HSE06+D3(BJ) predicts that CrIrTe (Cmcm, No. 63) (+1.2% shear deformation between [010] and [001]) has a theoretical band gap of 0.00 eV.

DFT-PBEsol predicts that CdSO4 (Cmcm) has a formation energy per atom of -1.43 eV/atom. In experiments on CdSO4 (Pmn21), the formation enthalpy is -935 kJ/mol, or -1.62 eV/atom (298 K).